First-principles data

compound & space group & method & result \\
\hline
Gd1 Na1 O4 Ti1 & P-42₁m & r2SCAN meta-GGA & mass per unit volume 5.48 g/cm3; cohesive energy per atom 6.25 eV atom⁻¹ \\
B3 O6 Y1 & C2/c & r2SCAN+rVV10, harmonic & min. optical phonon freq. at Γ (DFT-r2SCAN, neg. if imag.) 109 cm⁻¹; highest zone-centre mode frequency from r²SCAN, neglecting LO–TO splitting 1457 cm⁻¹; minimum r2SCAN phonon frequency at cell-doubling zone-boundary points (negative if imaginary) -40 cm⁻¹; largest imaginary phonon frequency (r2SCAN, given as negative, 0 if none) -40 cm⁻¹; r²SCAN maximum phonon frequency ω_max 1588 cm⁻¹ \\
As4 Cd1 Ge2 Zn1 & I-4 & r2SCAN meta-GGA & B_0 65 GPa \\
Be3 N3 Ta1 & P6₃/mmc & HSE06 hybrid DFT & calculated bandgap energy 0.00 eV \\